Simulation summary

B1 Ba1 Ca1 F1 O3 (space group Cm, no. 8)
functional: r2SCAN
energy of formation: -3.34 eV/atom

CaPdIn3 (space group Pnma)
functional: r2SCAN
energy of formation: -0.58 eV/atom

Ge1 V7 (space group I4/mmm, no. 139)
functional: r2SCAN
energy of formation: -0.15 eV/atom

Ba2 K1 O5 Pa1 (space group Immm, no. 71)
functional: r2SCAN
energy of formation: -3.12 eV/atom

Ga4 La2 Pd3 Pt1 (space group P-4m2, no. 115)
functional: r2SCAN
energy of formation: -0.92 eV/atom

Ir1 La6 N1 Rh2 (space group R3, no. 146)
functional: r2SCAN
energy of formation: -0.77 eV/atom

Ni4 Si1 Zn3 (space group P4/mmm, no. 123)
functional: r2SCAN
energy of formation: -0.32 eV/atom

Cu1 Ga1 Mn1 Se3 (space group Cm, no. 8)
functional: r2SCAN
energy of formation: -0.68 eV/atom

Ir1 Mo1 Zr2 (space group P4/mmm, no. 123)
functional: r2SCAN
energy of formation: -0.54 eV/atom

B2 Pd6 Pt1 Sr3 (space group R-3m, no. 166)
functional: r2SCAN
energy of formation: -0.64 eV/atom

Na3WO4F (space group Pnma)
functional: r2SCAN
energy of formation: -2.46 eV/atom

GaNbO4 (space group I-4)
functional: r²SCAN+rVV10
energy of formation: -2.42 eV/atom